Computed values

Mg5GdSr5NaO12 (space group No. 11) by r2SCAN → volume 13.2 Å³ per atom
KCu2GeSe4 (space group I-42m) by r2SCAN+rVV10 → volume 23.0 Å³ per atom
Ta2La3LiO8F4 (space group No. 88) by r2SCAN → volume 14.1 Å³ per atom
Pt2NiV (space group No. 139) by r2SCAN → volume 13.5 Å³ per atom
Ga2Cu2Te3Se (space group No. 5) by r2SCAN+rVV10 → volume 25.5 Å³ per atom
Ti13Sc3C8 (space group No. 221) by r2SCAN → volume 13.8 Å³ per atom
Sn4Rh2MnRb3O14 (space group No. 2) by r2SCAN → volume 16.6 Å³ per atom
PrBi8Fe7B16O48 (space group No. 146) by r2SCAN+U → volume 11.1 Å³ per atom
Sn9Cd11Li18AsHS39 (space group No. 1) by r2SCAN → volume 23.0 Å³ per atom
TiGa2Li2GeO8 (space group No. 19) by r2SCAN → volume 9.9 Å³ per atom
ReDyNa2O6 (space group No. 14) by PBE0 → volume 12.6 Å³ per atom
Bi2Gd4O (space group No. 59) by r2SCAN+rVV10 → volume 25.7 Å³ per atom
AuPd3Ba6 (space group No. 11) by r2SCAN → volume 38.6 Å³ per atom
FeYSi (space group No. 129) by r2SCAN → volume 18.4 Å³ per atom
Bi2Si4O11 (space group No. 84) by r2SCAN → volume 16.6 Å³ per atom
W2Re (space group C2/m) by r2SCAN → volume 15.6 Å³ per atom